DFT results

r2SCAN+U run on MgZnMnSiO6 (Cmce) finished: density-of-states mass of conduction electrons = 2.8 mₑ, conduction band effective density of states Nc at 300 K = 1.2e+20 cm^-3, splitting between the lowest CB and the next like-spin CB = 0.00 eV, opposite-spin CB edge relative to the overall CB minimum = 1.56 eV, hole effective mass mp* = 16 mₑ, mdh* = 13 mₑ
r2SCAN+rVV10 run on SrCaCe2As4 (P2/m) finished: density-of-states mass of conduction electrons = 21 mₑ, conduction band effective density of states Nc at 300 K = 2.5e+21 cm^-3, CB1–CB2 separation = 0.03 eV, hole effective mass mp* = 1.4 mₑ, mdh* = 2.1 mₑ, effective density of states in the valence band at 300 K = 7.9e+19 cm^-3
r2SCAN meta-GGA run on Rb3TlZn2F8 (P-3m1) finished: density-of-states mass of conduction electrons = 0.72 mₑ, conduction band effective density of states Nc at 300 K = 1.5e+19 cm^-3, CB1–CB2 separation = 0.98 eV, hole effective mass mp* = 4.8 mₑ, mdh* = 8.6 mₑ, effective density of states in the valence band at 300 K = 6.3e+20 cm^-3
r2SCAN meta-GGA run on CaTaSbO6 (P-31c) finished: density-of-states mass of conduction electrons = 1.6 mₑ, conduction band effective density of states Nc at 300 K = 4.9e+19 cm^-3, CB1–CB2 separation = 0.00 eV, hole effective mass mp* = 6.9 mₑ, mdh* = 18 mₑ, effective density of states in the valence band at 300 K = 1.9e+21 cm^-3
r2SCAN meta-GGA run on LiCe5S8 (I-4) finished: density-of-states mass of conduction electrons = 12 mₑ, conduction band effective density of states Nc at 300 K = 9.8e+20 cm^-3, splitting between the lowest CB and the next like-spin CB = 0.00 eV, opposite-spin CB edge relative to the overall CB minimum = 0.17 eV, mdh* = 22 mₑ, effective density of states in the valence band at 300 K = 2.7e+21 cm^-3
r2SCAN+U run on CsBe2TiF8 (P-1) finished: density-of-states mass of conduction electrons = 23 mₑ, conduction band effective density of states Nc at 300 K = 2.7e+21 cm^-3, splitting between the lowest CB and the next like-spin CB = 0.02 eV, opposite-spin CB edge relative to the overall CB minimum = 0.67 eV, mdh* = 26 mₑ, effective density of states in the valence band at 300 K = 3.3e+21 cm^-3
r2SCAN+rVV10 run on C9H12N4O (P2_1) finished: density-of-states mass of conduction electrons = 11 mₑ, conduction band effective density of states Nc at 300 K = 8.9e+20 cm^-3, CB1–CB2 separation = 0.00 eV, hole effective mass mp* = 4.2 mₑ, mdh* = 12 mₑ, effective density of states in the valence band at 300 K = 1e+21 cm^-3
r2SCAN meta-GGA run on ErAc2ScO6 (P21/c) finished: density-of-states mass of conduction electrons = 1.2 mₑ, conduction band effective density of states Nc at 300 K = 3.3e+19 cm^-3, CB1–CB2 separation = 0.16 eV, hole effective mass mp* = 3.6 mₑ, mdh* = 6.0 mₑ, effective density of states in the valence band at 300 K = 3.7e+20 cm^-3
r2SCAN meta-GGA run on Bi2Si2O7 (C2/m) finished: density-of-states mass of conduction electrons = 0.81 mₑ, conduction band effective density of states Nc at 300 K = 1.8e+19 cm^-3, CB1–CB2 separation = 1.81 eV, hole effective mass mp* = 1.0 mₑ, mdh* = 1.7 mₑ, effective density of states in the valence band at 300 K = 5.8e+19 cm^-3
r2SCAN meta-GGA run on Pr2PtO4 (Cmce) finished: density-of-states mass of conduction electrons = 4.7 mₑ, conduction band effective density of states Nc at 300 K = 2.5e+20 cm^-3, CB1–CB2 separation = 2.04 eV, hole effective mass mp* = 1.7 mₑ, mdh* = 15 mₑ, effective density of states in the valence band at 300 K = 1.4e+21 cm^-3
r2SCAN+rVV10 run on CH3NH3AsO2·H2O (P2_1) finished: density-of-states mass of conduction electrons = 3.6 mₑ, conduction band effective density of states Nc at 300 K = 1.7e+20 cm^-3, CB1–CB2 separation = 0.56 eV, hole effective mass mp* = 2.0 mₑ, mdh* = 3.0 mₑ, effective density of states in the valence band at 300 K = 1.3e+20 cm^-3
r2SCAN+rVV10 run on Na2MnHf2Te6 (C2/m) finished: density-of-states mass of conduction electrons = 1.5 mₑ, conduction band effective density of states Nc at 300 K = 4.5e+19 cm^-3, splitting between the lowest CB and the next like-spin CB = 0.04 eV, hole effective mass mp* = 0.60 mₑ, mdh* = 1.2 mₑ, effective density of states in the valence band at 300 K = 3.1e+19 cm^-3